Simulation summary

compound  symmetry  system  functional  remark  result
amorphous MoO₃ surface bearing 4.1 OH groups per square nanometer, a model of the native oxide on Mo metal  -  reaction hexyne → C6H10* (in which its C bonds to the surface's O; hexyne = 3-hexyne), 1.46 nm² supercell, gas pressure 10 Pa  transition-state theory on rev-vdW-DF2//r2SCAN+rVV10  this method missed its lab check on sticking probabilities; one patch of a glass that a learned potential made; the path was followed in a higher electronic state; with estimated vibrations  log10 of the net rate per site in s⁻¹ at 150 °C, ignoring competing reactions -6.8; log10 of the net rate per site in s⁻¹ at 250 °C, ignoring competing reactions -5.7; log10 of the net rate per site in s⁻¹ at 350 °C, ignoring competing reactions -4.9; log10 of the net rate per site in s⁻¹ at 450 °C, ignoring competing reactions -4.6
free-standing (101) slab of polar orthorhombic (Pca21) ZrO₂ with 4 cation layers  -  polar along c, each face carrying 3 H₂O per 37 Å² cell, with 1 H⁺ fewer on the positive face and 1 more on the negative face  one-shot HSE06 on r2SCAN+rVV10 orbitals and geometries  not checked against measurements  surface energy (mean of both faces, relative to the crystal and free H2O at 0 K) 0.0 J/m²; relative energy (references: bulk monoclinic P21/c and free H₂O, 0 K) 42.4 meV per cation; bulk energy of the parent phase with respect to monoclinic P21/c bulk 62.4 meV per cation; H₂O adsorption energy per cell relative to the bare film (negative = favorable) -7.661 eV
CH3NCCH2 adsorbed on Al-terminated RuAl(100)  -  -  rev-vdW-DF2  this method missed its lab check  surface binding energy of the adsorbate, Eb (negative if bound) -2.49 eV; formation energy w.r.t. CH₄(g) + NH₃(g) + H₂(g) 2.62 eV
diamond cubic Si  Fd-3m  S on Si's site, charge +1, spin 1/2, about C3v symmetry, nucleus: Si with 4 Si at 2.35 to 2.37 Å, 2.35 Å from the atom with the most spin, mean of 9 alike  DFT-HSE06  the isotropic part lacks core polarization  isotropic HFCC of ²⁹Si 5.60 MHz; anisotropic part b of the silicon-29 hyperfine interaction (where A∥ = a + 2b) 0.16 MHz
beta-Ga₂O₃  C2/m  N replacing O (N_O), charge +2, spin 1/2, on the O site with 3 Ga at a mean 1.91 Å, about C1 symmetry, nucleus: Ga with 4 O at 1.79 to 1.96 Å, 2.8 Å from the atom with the most spin  PBEsol on HSE06 geometries  the isotropic part lacks core polarization  A_iso(⁶⁹Ga) -13.2 MHz; Ga-69 dipolar hyperfine constant A_dip (A∥ = A_iso + 2A_dip) 1.21 MHz
gas-phase reaction Hf(SiH3)(NMe2)3 → Hf(NMe2)3 + SiH3  -  -  a collision-limit estimate on CCSD(T)//PBE0-D3(BJ)  not checked against measurements  log10 k∞ (s⁻¹), upper bound, 200 °C -14.7; log10 k∞ (s⁻¹), upper bound, 300 °C -8.9; log10 k∞ (s⁻¹), upper bound, 400 °C -4.9
Al3Sc  Pm-3m  Mn on Al's site  DFT-PBEsol  -  m_loc(Mn defect), sign relative to the total moment of the cell 2.86 μB
GaN(0001) surface with three Cl atoms per four surface Ga atoms  -  surface Cl atom (bonded to 2 Ga; 0.3 Å below the surface's top heavy atom; one of 3 alike)  r2SCAN on r2SCAN+rVV10 geometries  the slab has an unscreened polarization field  net Bader charge of the chlorine atom in the ground state -0.58 e; q_Bader(Cl) with the core hole (hole charge included) 0.04 e
GeH₄ on the (101) face of low-cristobalite SiO₂ bearing 4.9 single silanol groups per nm²  -  0.61 intact molecules per nm²  HSE06-D3//r2SCAN+rVV10  the same calculation in r2SCAN+rVV10 missed its lab check  adsorption energy, negative when adsorption is favourable -0.28 eV
formation of [In(C₃H₆NO₂)(H₂O)₄]²⁺ and 2 H₂O from [In(H₂O)₆]³⁺ and C₃H₆NO₂⁻ in aqueous solution  -  ligand, in any protonation state: L-alaninate  PBE0-D3(BJ)/SMD//B3LYP-D4 with no outer waters  the same calculation in ωB97M-V/SMD missed its lab check; the method's mean absolute error on like measurements is 8.8 log units  log10 of the association constant at 25 °C 20.2
tetragonal (P42/nmc) ZrO2 with Sc on 6.25% of the cation sites and Ta on 6.25% of the cation sites  -  stress-free, one quasi-random Zr28Sc2Ta2O64 cell  DFT (LDA)  the same calculation in r2SCAN+rVV10 missed its lab check  energy relative to the polar orthorhombic Pca2_1 phase 20.9 meV per formula unit
anatase TiO₂ supercell of 8 formula units with 1 Ga and 1 V substituting for Ti  -  lowest-energy configuration found, relaxed to zero stress, space group P-42m, parent anatase axes with a ≤ b  DFT (LDA)  the same calculation in r2SCAN+rVV10 missed its lab check  a-axis soft-mode frequency 245 cm-1; soft-mode frequency (E ∥ b) 245 cm-1; frequency of the soft mode polarized along c 319 cm-1; soft-mode share of the a-axis lattice permittivity 0.51; soft-mode share of the b-axis lattice permittivity 0.51; soft-mode fraction of the ionic dielectric constant along c 0.36
reactant complex of the gas-phase reaction Si(OCH3)3(CH2CH2CH3) + Si(OH)3(Si(OH)3) → Si(OCH3)2(Si(OH)3)(CH2CH2CH3) + Si(OH)3(OCH3)  -  singlet; second reactant: a molecular model of an oxygen vacancy, which is an Si-Si bond; surface modeled: silica  PBE0-D3(BJ)//ωB97X-D3(BJ)  not checked against measurements  298 K enthalpy referenced to the isolated reactants -53.5 kJ/mol
gas-phase reaction SiF4 + H2S → SiF3(SH) + HF  -  -  transition-state theory on ωB97M-V//PBE0-D3(BJ)  not checked against measurements; the barrier from the reactants' complex may be much higher  log10 of the effective first-order rate constant in s⁻¹ for 100 Pa of coreactant at 200 °C -15.3; log10 of the effective first-order rate constant in s⁻¹ for 100 Pa of coreactant at 300 °C -12.1; log10 of the effective first-order rate constant in s⁻¹ for 100 Pa of coreactant at 400 °C -9.8
cubic GaP  F-43m  interstitial Na at the intrinsic stacking fault on (111), charge q = +1, vs. its ground-state bulk site on the polar fault's lower-energy side  r2SCAN (VASP)  not checked against measurements; uncertain by about 0.005 eV from the potential step across the fault  site energy E_site for a position adjacent to 3 P and 3 Ga, offset 1.5 Å from the middle of the fault toward the cation-polar face -0.548 eV; site energy E_site for a position adjacent to 4 Ga and 6 P, offset 4.4 Å from the middle of the fault toward the cation-polar face -0.013 eV; defect site energy at a distance of 4.4 Å from the central plane of the fault in the anion-face direction (coordination: 4 P) 0.139 eV; E_site (5.1 Å from the fault midplane toward the anion face, neighbors: 4 Ga + 6 P) -0.009 eV; site energy E_site for a position adjacent to 4 P and offset 5.2 Å from the middle of the fault toward the cation-polar face 0.145 eV; defect site energy at a distance of 10.7 Å from the central plane of the fault in the anion-face direction (coordination: 4 P) 0.152 eV
Al(C2H5)2Cp adsorbed on Al/Ir-terminated IrAl(110)  -  -  rev-vdW-DF2  this method missed its lab check  formation energy (against Al(C2H5)2Cp(g)) -3.30 eV; formation energy, ΔE_form, using solid Al, CH₄ gas and H₂ gas as references 5.33 eV
amorphous Si₃N₄ with NH₂ and NH surface densities of 4.3 and 4.3 nm⁻², respectively  -  C atom (in C2H4; bonded to 2 H and C, and to Si of the surface) of reacted C2H4 (inserted into a surface Si-N bond), coverage 0.86 × 10¹⁴ cm⁻²  r2SCAN on r2SCAN+rVV10 geometries  one small patch, and a learned potential made the glass; the surface is metastable, as it has a lower form; other products may be lower  net Bader charge of the carbon atom in the ground state -0.70 e; q_Bader(C) with the core hole (hole charge included) -1.40 e; number of electrons gained by the adsorbate on core-hole formation from Bader analysis, which overestimates the charge transfer 0.38
Si-doped monoclinic HfO₂ (P21/c) with 6.25% of cation sites substituted  -  coherent with the (111) plane of the polar phase at 0% biaxial strain, in its own most stable orientation, one SQS supercell (Hf₃₀Si₂O₆₄)  r2SCAN+rVV10  the monoclinic phase is strongly distorted  cell volume normalized per cation site 34.61 Å³; half the trace of the in-plane stress tensor (tensile positive) 3.7 GPa
elementary step SiH₃SiHSiH₃* + * → SiH₃SiH* + SiH₃* on tetragonal WSi₂(112) with Si termination  -  -  RPBE//rev-vdW-DF2  not checked against measurements  ΔE of reaction with adsorbates at infinite separation -0.46 eV
AlH₃(N(CH₃)₃) adsorbed on Al/Co-terminated CoAl(110)  -  -  r2SCAN+rVV10//rev-vdW-DF2  the same calculation in rev-vdW-DF2 missed its lab check on binding energies; the slab's lower magnetic state isn't used  harmonic free energy of adsorption at 10 Pa and 200 °C -2.62 eV; harmonic free energy of adsorption at 10 Pa and 300 °C -2.36 eV; harmonic free energy of adsorption at 10 Pa and 400 °C -2.10 eV
reaction Si2* → 2 Si* on Ni-terminated δ-Ni2Si(100) (axes b < a < c)  -  -  harmonic transition-state theory on RPBE//rev-vdW-DF2  the saddle has no imaginary mode on a rigid slab  200 °C forward rate constant, log10(k/s⁻¹) 8.2; 300 °C forward rate constant, log10(k/s⁻¹) 9.0; 400 °C forward rate constant, log10(k/s⁻¹) 9.6
reaction N₂H₄* + I* → NH₂NH* + HI* on the Mo(110) surface  -  -  harmonic transition-state theory on r2SCAN+rVV10//rev-vdW-DF2  the same calculation in rev-vdW-DF2 missed its lab check on barriers  log10 of the forward reaction rate per site in s⁻¹ at unit coverages and 200 °C -8.2; log10 of the forward reaction rate per site in s⁻¹ at unit coverages and 300 °C -4.4; log10 of the forward reaction rate per site in s⁻¹ at unit coverages and 400 °C -1.7; base-10 logarithm of the per-site reverse rate constant in s⁻¹ at 300 °C and unit coverages 5.9
BN  F-43m  vacancy of N, charge +2, spin 1/2, about Td symmetry, nucleus: N with 4 B at 1.49 to 1.61 Å, 1.49 Å from the atom with the most spin, mean of 12 alike  PBEsol on HSE06 geometries  -  ¹⁴N Fermi contact hyperfine constant -0.61 MHz; dipolar hyperfine coupling T of ¹⁴N (A∥ = A_iso + 2T) 0.97 MHz; ¹⁴N NQCC -0.52 MHz; integrated spin magnetization in the atom's Voronoi volume 0.014 electrons
tetragonal LaCuAl₃  I4mm  r2SCAN lattice parameters and atomic positions  PBEsol + Boltzmann transport with a constant mean free path  the same calculation in r2SCAN missed its lab check  normal Hall coefficient at 295 K (low field along a, negative for n-type conduction) 4.19 ×10⁻¹⁰ m³/C; ordinary Hall coefficient R0 in the low-field limit (T = 295 K, H ∥ c, negative for electrons) 4.43 ×10⁻¹⁰ m³/C; ordinary RH at 295 K (low-field limit, directional average, negative if electron-like) 4.27 ×10⁻¹⁰ m³/C
amorphous InGaZnO₄ cooled from the melt at 270 K/ps  -  In atom (bonded to 5 O; 3.04 Å from the defect) at an O vacancy (charge 0; the missing O was bonded to 1 In, 1 Ga and 1 Zn; nearest metals Ga at 1.6 Å, In at 2.4 Å, Zn at 2.5 Å, Zn at 2.8 Å and In at 3.0 Å)  HSE06 on r2SCAN geometries  such values missed their lab check, which had only other elements; a learned potential made the glass; it may ionize in a larger cell  C_Q (e²qQ/h) of ¹¹⁵In -206 MHz
fcc Ir(100) with one adsorbed Si atom per cell  -  118 Å² surface cell  DFT-r2SCAN  not checked against measurements  k∥-conserving fraction of electron reflection 0.74; interband reflection probability of electrons 0.26
gas-phase fragmentation of the CrI₃⁻ anion to I⁻ and neutral CrI₂  -  -  ωB97M-V//ωB97X-D3(BJ)  not checked against measurements  dissociation energy (T = 0 K) 2.63 eV
CuAu-I ordered InGaAs₂  -  interstitial H diffusion, an ordered alloy, path: the lowest for long-range travel along one line, charge +1  DFT-r2SCAN  a rival form or path lies close; not checked against measurements  migration barrier at a hydrostatic volumetric strain of -1.5% 0.602 eV; migration barrier at a hydrostatic volumetric strain of +1.5% 0.705 eV; migration energy at -2% biaxial strain in the (001) plane 0.493 eV; migration energy at +2% biaxial strain in the (001) plane 0.823 eV; minimum hopping barrier among orientations at ε = -1%, uniaxial stress σ ∥ [100] (indices of the tetragonal cell) 0.598 eV; minimum hopping barrier among orientations at ε = +1%, uniaxial stress σ ∥ [100] (indices of the tetragonal cell) 0.682 eV
the reaction Al(CH3)2* → Al(CH3)* + CH3* on Ni(111)  -  -  rev-vdW-DF2  this method missed its lab check  barrier height from the adsorbed reactant to the transition state 0.02 eV
gas-phase dissociation MoCpH2⁻ → MoH2 + Cp⁻  -  -  ωB97M-V//ωB97X-D3(BJ)  not checked against measurements  dissociation energy (T = 0 K) 2.83 eV
amorphous In-Zn oxide (In:Zn = 1:1)  -  O atom (bonded to 3 In and 1 Zn at 1.93 to 2.19 Å), defect-free, quenched sample 4  r2SCAN with semicore states  such values missed their lab check; a learned potential made the glass  ¹⁷O quadrupole coupling C_Q (eQV_zz/h) -2.39 MHz
amorphous In-Ga-Zn oxide (In:Ga:Zn = 5:1:3)  -  O atom (bonded to 4 In at 2.10 to 2.37 Å), defect-free, quenched sample 3  LAK on r2SCAN geometries  such values missed their lab check; a learned potential made the glass  ¹⁷O quadrupole coupling C_Q (eQV_zz/h) 0.64 MHz